Computed values

| crystal | symmetry | functional | magnetic moment per atom [Bohr magnetons per atom] |
|---|---|---|---|
| tetragonal Y2Cu2Cd | P4/mbm, no. 127 | r2SCAN | 0.06 |
| rhombohedral K3NaBaSb2 | R3m, no. 160 | r2SCAN+rVV10 | 0.00 |
| rhombohedral Ba2ThTiO6 | R-3, no. 148 | r2SCAN | 0.00 |
| orthorhombic Rb2PtH2I2 | Pmm2, no. 25 | r2SCAN+rVV10 | 0.00 |
| trigonal GaTeBr3Cl4 | P3, no. 143 | r2SCAN+D4 | 0.00 |
| tetragonal Rh2H | P-4m2, no. 115 | PBEsol | 0.00 |
| trigonal BaNb2O6 (barium metaniobate) | P-31m, no. 162 | rev-vdW-DF2 | 0.00 |
| tetragonal PbMoO4 (lead molybdate) | I4_1/amd, no. 141 | r2SCAN+rVV10 | 0.00 |
| cubic CsLiMoO4 (cesium lithium molybdate) | F-43m, no. 216 | r2SCAN+rVV10 | 0.00 |
| rhombohedral tungsten disulfide | - | r2SCAN+D4 | 0.00 |
| orthorhombic SrPdAg4 | Cmmm, no. 65 | r2SCAN | 0.00 |
| tetragonal KNaAl2Te4 | I-4, no. 82 | r2SCAN+rVV10 | 0.00 |
| Sc2CBr2 | R-3m | rev-vdW-DF2 | 0.00 |
| Ca5Lu3Ni4 | Pmm2 | r2SCAN | 0.00 |
| orthorhombic KLaNb4O12 | Amm2, no. 38 | r2SCAN | 0.00 |
| monoclinic AsOBr | P2_1, no. 4 | r2SCAN+D4 | 0.00 |
| monoclinic GaICl4 | C2/m, no. 12 | rev-vdW-DF2 | 0.00 |
| rhombohedral PtGaO2 | R-3m, no. 166 | r2SCAN | 0.00 |
| hexagonal LaCdIn | P6_3mc, no. 186 | r2SCAN | 0.00 |
| tetragonal Na4PdF2 | I4/mmm, no. 139 | r2SCAN | 0.00 |
| cubic Sc3PbC | Pm-3m, no. 221 | r2SCAN | 0.00 |
| trigonal Li2BaCdSb2 | P3m1, no. 156 | r2SCAN | 0.00 |
| monoclinic PtSi2As2 | P2_1, no. 4 | r2SCAN | 0.00 |
| delafossite CoPdO2 | R-3m | r2SCAN | 0.00 |